When ErO₈RbS₂ (space group P3̄) is calculated with r2SCAN, the effective mass of electrons is 0.58 m_0.
We ran r2SCAN on NaCrTiS4 (space group Cm) and found that its effective mass of electrons is 0.91 m_0.
We ran r2SCAN+rVV10 on C19H15FO2 (space group P-1) and found that its effective mass of electrons is 41.00 m_0.
We ran r2SCAN+rVV10 on Cl₂HgITl (space group P2₁/m) and found that its effective mass of electrons is 0.88 m_0.
We ran r2SCAN on YRuO3 (space group Pnma) and found that its effective mass of electrons is 2.90 m_0.
When AgBiCl₆Cs (space group C2) is calculated with r2SCAN+rVV10, the effective mass of electrons is 36.00 m_0.
We ran r2SCAN+rVV10 on C₈H₁₆Br₂S₂Se (space group C2/c) and found that its effective mass of electrons is 1.10 m_0.
When Na₂NiO₂ (space group Cmc2₁) is calculated with r2SCAN+U, the effective mass of electrons is 2.30 m_0.
When C18H12O4S4 (space group P-1) is calculated with r2SCAN+rVV10, the effective mass of electrons is 2.90 m_0.
When FeO₆OsPa (space group C2/c) is calculated with r2SCAN+U, the effective mass of electrons is 1.40 m_0.
When BrInSb₂Se₄ (space group C2/m) is calculated with r2SCAN+rVV10, the effective mass of electrons is 0.31 m_0.
We ran r2SCAN+U on NiO₁₀Ta₂Te₂ (space group P1̄) and found that its effective mass of electrons is 1.40 m_0.
When AlBa₂LaSe₅ (space group Cmc2₁) is calculated with r2SCAN+rVV10, the effective mass of electrons is 0.50 m_0.
We ran r2SCAN on Sr2BiAlO6 (space group Fm-3m) and found that its effective mass of electrons is 0.23 m_0.
We ran r2SCAN+U on F₃FeI (space group P2₁/c) and found that its effective mass of electrons is 27.00 m_0.
We ran r2SCAN+rVV10 on C₁₄H₁₆N₂S₂ (space group P2₁/c) and found that its effective mass of electrons is 1.80 m_0.
We ran r2SCAN+rVV10 on Br₆GaK (space group P1) and found that its effective mass of electrons is 2.90 m_0.
When LiNpMo2O8 (space group C2) is calculated with r2SCAN, the effective mass of electrons is 2.30 m_0.
We ran r2SCAN on Ag₂F₇Sn (space group C2/c) and found that its effective mass of electrons is 7.40 m_0.
We ran r2SCAN+U on F₁₁NaVZr₂ (space group C2/m) and found that its effective mass of electrons is 6.20 m_0.
We ran r2SCAN+rVV10 on Tl2TeAt4 (space group I4/mmm) and found that its effective mass of electrons is 0.31 m_0.
We ran r2SCAN on ordered In₀.₁₂₅Al₀.₈₇₅N (space group Cm) and found that its effective mass of electrons is 0.30 m_0.
We ran r2SCAN on BiNaO₈SW (space group I4̄) and found that its effective mass of electrons is 1.60 m_0.
We ran r2SCAN on YCuO3 (space group Pnma) and found that its effective mass of electrons is 1.50 m_0.